When AlP(111)A covered by K<sub>2</sub>O(111) is calculated with r2SCAN+rVV10, the interface separation energy is 0.40 J m-2, the closest atomic contact across the interface is 3.23 Å and the interfacial dipole is -1.41 eV.
When Ta<sub>2</sub>O<sub>5</sub>(100) covered by LaRh<sub>2</sub>(111) is calculated with r2SCAN+rVV10 (remark: this method failed a lab check: work of separation), the interface separation energy is 1.59 J m-2.
We ran r2SCAN+rVV10 on Sr(0001) covered by IrO<sub>2</sub>(110) and found that its interface separation energy is 3.75 J m-2, its closest atomic contact across the interface is 2.32 Å and its ΔΦ (film relative to the substrate) is 3.19 eV.
We ran r2SCAN+rVV10 on MgGeAs<sub>2</sub>(001) covered by LaOS(201) and found that its interface separation energy is 1.01 J m-2, its closest atomic contact across the interface is 1.83 Å and its interfacial dipole is -1.24 eV.
When tetragonal ZrO<sub>2</sub>(100) covered by GaP(100) is calculated with r2SCAN+rVV10, the interface separation energy is 1.44 J m-2, the closest atomic contact across the interface is 1.89 Å and the interfacial dipole is 1.49 eV.
When GeS(100) covered by Ti<sub>2</sub>AlC(0001) is calculated with r2SCAN+rVV10 (remark: this method failed a lab check: work of separation), the interface separation energy is 3.06 J m-2.
We ran r2SCAN+rVV10 on AlInN<sub>2</sub>(010) [wurtzite (10-10)] covered by orthorhombic BiVO<sub>4</sub>(010) and found that its interface separation energy is 1.15 J m-2, its closest atomic contact across the interface is 2.16 Å and its interfacial dipole is 0.59 eV.
When Fm-3m LaH2(110) on P-4m2 AlInAs2(112) [zincblende (110)] is calculated with r2SCAN+rVV10 (remark: this method failed a lab check: work of separation), the interface separation energy is 1.83 J m-2.